First-principles data

When manganese incorporated on the gallium sublattice in wurtzite GaN (charge +2, spin 1, about C3v symmetry, nucleus: Ga with 4 N at 1.94 to 1.97 Å, 6.08 Å from the atom with the most spin, mean of 6 alike) is calculated with DD-PBE0 on HSE06 geometries, the nuclear quadrupole coupling constant (NQCC) of gallium-69 is 6.74 MHz and the spin-up minus spin-down electron count in the atom's Voronoi cell is 0.000 electrons.
We ran PBEsol on HSE06 geometries on a gallium monovacancy complexed with hydrogen in an interstitial position in beta-Ga2O3 (C2/m) (charge -1, spin 1/2, on the Ga site with 4 O at a mean 1.84 Å, about Cs symmetry, nucleus: Ga with 6 O at 1.95 to 2.05 Å, part of the defect, 3.66 Å from the atom with the most spin) and found that its nuclear quadrupole coupling constant (NQCC) of gallium-69 is 18.0 MHz and its spin-up minus spin-down electron count in the atom's Voronoi cell is -0.001 electrons.
When nitrogen incorporated on the oxygen sublattice complexed with antisite zinc on the gallium sublattice in ZnGaInO4 (P2/m) (Ga and Zn ordered in rows, charge +1, spin 1/2, on the O site with 2 Ga and 2 Zn at a mean 1.99 Å, about Cs symmetry, nucleus: Ga with 3 O at 1.84 Å and 1 N at 1.88 Å, 1.88 Å from the atom with the most spin) is calculated with DD-PBE0 on HSE06 geometries (remark: this charge is never the stable one), the nuclear quadrupole coupling constant (NQCC) of gallium-69 is 16.1 MHz and the spin-up minus spin-down electron count in the atom's Voronoi cell is 0.001 electrons.